Within r²SCAN+rVV10, HfO2, tetragonal, S.G. P42/nmc, cation sites 6.25% Ca and 12.5% Ta (zero pressure, one Hf26Ta4Ca2O64 SQS) (remark: the tetragonal cell is distorted, and is tetragonal only on average) is found to have a mean q_B(Ta) of 3.02 e, a mean q_B(Hf) of 2.73 e, a mean q_B(Ca) of 1.59 e and a mean q_B(O) of -1.35 e. Within r²SCAN+rVV10, the band of the antisymmetric C-H stretch of CH3 bonded to N (the 2nd highest in wavenumber of 3 such; 4 modes per cell) at the reacting site after the step N-H* + Hf(NMe2)4 → N-Hf(NMe2)3* + HNMe2 on amorphous Si3N4 with 4.3 NH2 and 4.3 NH per nm² (1.2 nm² cell) (remark: such values missed their lab check in r2SCAN+rVV10; one small patch, and a learned potential made the glass; the product may have lower forms) is found to have a harmonic wavenumber of the lowest mode in the band of 3029 1/cm, a highest harmonic frequency in the band of 3060 1/cm, a harmonic vibrational frequency for an electric field normal to the surface of 3056 1/cm and a ν̃_harm for in-plane polarised light of 3037 1/cm. Within rev-vdW-DF2//r²SCAN+rVV10, the reaction Bi(CH3)3(g) → Bi(CH3)2* + CH3* (dissociative adsorption; Bi(CH3)2 goes to the P atom and CH3 to the In atom) at two bonded surface atoms (bare In and bare P) on clean (110)-oriented InP surface (simulation cell of area 1.47 nm²) (remark: not checked against measurements) is found to have an initial-state adsorption energy ΔE_ads (negative if energetically favourable) of -0.78 eV and an E(product) − E(separated reactants) of -1.31 eV. An O atom (bonded to 4 In; 3.23 Å from the defect) at an O vacancy with one H 3.2 Å away (charge -1; as H on metal; the missing O was bonded to 4 In; the metals nearest to the vacant site are In at 1.8 Å, In at 1.8 Å, In at 2.4 Å, In at 3.8 Å and In at 3.8 Å) in amorphous InGaO_x (In/Ga = 3/1) was studied in LAK on r²SCAN geometries (remark: such values missed their lab check; a learned potential made the glass; metals trap two of the electrons, and in HSE06 such forms are almost never as stable as charge +1; the sign means little, as η is near 1), where its NQCC C_Q for ¹⁷O equals -2.11 MHz. W at the Al position (W_Al) in alpha-Al2O3 [R-3c, no. 167] (net charge +3 e) was studied in PBEsol (partly with r²SCAN force constants) + T-matrix (remark: not checked against measurements; the defect's scattering is probably a little low; a charged defect's resonance can depend on the cell's size), where its f_res,min from the phonon scattering phase shifts, sharp or broad resonance equals 3.3 THz. Within DLPNO-CCSD(T)/CBS//B3LYP-D4 plus ωB97M-V/SMD solvation, water-induced Si–N bond scission in aqueous SiF3-NHCH3 (a molecular model of SiCN) (in neat water with 3 additional explicit waters, associative route) (remark: this method missed its lab check; the change with temperature is unreliable; ωB97M-V's Si-N barriers are far below those from measured etch rates) is found to have a log10 of the Eyring rate constant per bond (s⁻¹) in pure water at 80 °C of 5.7 and a log10 of the Eyring rate constant per bond (s⁻¹) in pure water at 160 °C of 6.4. The removal of one surface atom as PdCl2(g) on initially bare Pd(111), after adsorbing 11.4 Cl per nm² (0.79 nm² cell) was studied in rev-vdW-DF2//r²SCAN+rVV10 (remark: not checked against measurements; a rebuilt layer, which a real surface needn't reach; an upper bound; its electronic state is in doubt; r2SCAN+rVV10's magnetism here may be an artefact), where its minimum removal energy over the sites sampled, any ligands coming from the surface equals 2.72 eV. the aqueous cleavage of the Si-Si bond of Si(SiH3)F2-SiH3 (a cluster model of silicon) by water (2 further explicit waters, in pure water, associative path) was studied in B3LYP-D4/C-PCM (remark: this method missed its lab check), where its Gibbs free energy increase at 25 °C between the two points that define the ωB97M-V barrier equals 107.7 kJ mol⁻¹. Within transition-state theory on r²SCAN+rVV10 with PBEsol's prefactor, a single Bi adatom at a B step (with a triangular microfacet) of Pt(111) (remark: this method missed its lab check on barriers; the slab's magnetism may be an artefact; the prefactor is assumed, and may be tenfold off) is found to have a single-path rate of adatom descent at the step via atomic exchange at 25 °C of 6.0 s⁻¹, a single-path rate of adatom descent at the step via atomic exchange at 100 °C of 1200 s⁻¹, a single-path rate of adatom descent at the step via atomic exchange at 250 °C of 500000 s⁻¹ and a single-path rate of adatom descent at the step via atomic exchange at 400 °C of 1.4e+07 s⁻¹. Within HSE06 ΔSCF on r²SCAN geometries, a Ga atom (with a share of the trapped electrons; neighbours O at 1.88, 1.92 and 2.06 Å; nearest metal Zn at 2.41 Å; 2.23 Å from the defect) at an O vacancy (charge 0; the missing O was bonded to 2 Ga and 2 Zn; nearest metals Zn at 2.1 Å, Ga at 2.2 Å, Ga at 2.2 Å, Zn at 2.3 Å and Ga at 3.5 Å) in amorphous GaZnO_x (Ga/Zn = 2/1) (remark: not checked against measurements; a learned potential made the glass) is found to have a Ga 2p XPS binding energy shift vs. the mean over Ga atoms in the defect-free film of -0.87 eV. Within r²SCAN on HSE06 geometries, Cl at the O position adjacent to Sc at the Zr position (Cl_O–Sc_Zr) in monoclinic ZrO2 (charge -1, spin 1/2, on the O site with 3 Zr at a mean 2.09 Å, about C1 symmetry, nucleus: Zr with 7 O at 2.05 to 2.30 Å, 5.6 Å from the atom with the most spin) (remark: hardly checked against measurements for such a metal; the orbital term is left out, and may be large; the isotropic part lacks core polarization; in a test radical the isotropic part was over 25% off the all-electron value) is found to have a Zr-91 spin-dipolar hyperfine constant A_dip (A∥ = A_iso + 2A_dip) of 0.38 MHz. an individual H atom on the (100) surface of Rh was studied in r²SCAN+rVV10 (remark: not checked against measurements; the program warned about an electronic state), where its energy of adsorption from the free atom (negative for stable adsorption) equals -2.974 eV. An O atom (bonded to 3 Zn; 3.03 Å from the defect) at an O vacancy holding one H (charge -1; as H on metal; the missing O was bonded to 2 In and 2 Zn; nearest metals Zn at 1.5 Å, In at 1.7 Å, Zn at 2.1 Å, In at 2.5 Å and In at 3.5 Å) in amorphous multicomponent oxide with In, Ga and Zn cations in a mole ratio of 2:1:3 was studied in LAK on r²SCAN geometries (remark: such values missed their lab check; a learned potential made the glass; it may ionize in a larger cell; metals trap two of the electrons, and in HSE06 such forms are almost never as stable as charge +1), where its NQCC C_Q for ¹⁷O equals 4.27 MHz. Within LDA on PBEsol geometries, antisite disorder in Al3Ti [I4/mmm] (D022 structure, long-range order parameter 0.89, where 1 is ordered and 0 random, begun with parallel moments) (remark: relaxed without spin) is found to have an electronic density of states at the Fermi energy, N(E_F) of 0.50 states/(eV atom) and a per-atom energy increase over the pristine crystal of 0.057 eV/atom. Within r²SCAN molecular dynamics, the recoil ejection of F from the surface of fluorinated bixbyite In2O3(111) (3.4 bridging F nm⁻²) (PKA: outermost F, 2 F-In bonds to the surface, polar angle 25° from the outward normal, random unblocked azimuth, 1.78 nm² cell, 0 K) (remark: not checked against measurements; a weaker kick sends it skimming sideways, and might free it in the end) is found to have a threshold recoil energy E_th of 6.36 eV and a threshold recoil energy as a multiple of the removal energy without relaxation of 1.22. Within DD-PBE0 on HSE06 geometries, P at the Si position adjacent to Zr at the Si position (P_Si–Zr_Si) in α-quartz SiO2 (charge 0, spin 1/2, about C1 symmetry, nucleus: O with 1 P at 1.60 Å and 1 Si at 1.63 Å, 1.6 Å from the atom with the most spin) (remark: this charge is never the stable one) is found to have a Fermi contact hyperfine coupling a_iso of ¹⁷O of -38.3 MHz, an anisotropic part b of the ¹⁷O hyperfine interaction (A∥ = a_iso + 2b) of -5.50 MHz, an oxygen-17 quadrupole coupling constant (QCC) of -7.42 MHz and a ∫(ρ↑ − ρ↓) dV over the atom's Voronoi cell of 0.034 electrons.